single-layer α-In<sub>2</sub>Se<sub>3</sub>-structured Al<sub>2</sub>SeTe<sub>2</sub> with atomic planes Te/Al/Se/Al/Te from the bottom up, in a form that is polar, but stacked as AbBaC, on its own relaxed lattice by r2SCAN+rVV10 (remark: not checked against measurements) -> energy relative to the polar form 14.89 meV per 5-atom cell
single-layer α-In<sub>2</sub>Se<sub>3</sub>-structured In<sub>2</sub>SeTe<sub>2</sub> with atomic planes Te/In/Se/In/Te from the bottom up, in a form with sixfold metals and the middle anion centred (AbCaB), on its own relaxed lattice by r²SCAN (remark: not checked against measurements) -> energy relative to the polar form 357.38 meV per 5-atom cell
α-In<sub>2</sub>Se<sub>3</sub>-type In<sub>2</sub>S<sub>3</sub> monolayer, at -1% biaxial strain, in a form with sixfold metals and the middle anion off-centre, on the polar form's lattice by GGA-PBEsol (remark: not checked against measurements) -> energy relative to the polar form -56.02 meV per 5-atom cell
an α-In2Se3-type monolayer of AlInS2Se (S-Al-Se-In-S from the bottom), the polar form is the one with its fourfold metal below, in a form with sixfold metals and the middle anion off-centre, on the polar form's lattice by GGA-PBEsol (remark: not checked against measurements) -> energy relative to the polar form -62.44 meV per 5-atom cell
α-In<sub>2</sub>Se<sub>3</sub>-type monolayer of GaInS<sub>2</sub>Se with S-Ga-Se-In-S stacking from the bottom, also polar but AbBaC-stacked, relaxed at its own lattice parameter, the polar form meaning the one with its fourfold metal underneath by GGA-PBEsol (remark: not checked against measurements) -> energy relative to the polar form -0.44 meV per 5-atom cell
monolayer α-In<sub>2</sub>Se<sub>3</sub>-type Al<sub>2</sub>S<sub>2</sub>Se whose planes run S, Al, S, Al, Se from the bottom, reference: polar form with bottom tetrahedral metal, AbCaB configuration with both cations octahedral and the middle anion centred, at the polar form's lattice constant by HSE06 on r2SCAN+rVV10 geometries (remark: not checked against measurements) -> energy relative to the polar form 383.14 meV per 5-atom cell
GaInSe<sub>3</sub> quintuple layer of α-In<sub>2</sub>Se<sub>3</sub> type (Se-In-Se-Ga-Se from the top), polar form = fourfold metal below, reversed form = fourfold metal above, evaluated at the polar form's lattice by r2SCAN+rVV10 (remark: not checked against measurements) -> energy relative to the polar form 460.90 meV per 5-atom cell, electrostatic potential step (vacuum above minus below) 1.145 V
monolayer α-In<sub>2</sub>Se<sub>3</sub>-type Al<sub>2</sub>Se<sub>2</sub>Te whose planes run Se, Al, Se, Al, Te from the bottom, also polar but AbBaC-stacked, relaxed at its own lattice parameter, the polar form meaning the one with its fourfold metal underneath by r²SCAN (remark: not checked against measurements) -> energy relative to the polar form 7.24 meV per 5-atom cell
α-In<sub>2</sub>Se<sub>3</sub>-type Al<sub>2</sub>O<sub>3</sub> monolayer, in a form with sixfold metals and the middle anion off-centre, on its own relaxed lattice by DFT-LDA (remark: not checked against measurements) -> energy relative to the polar form -136.99 meV per 5-atom cell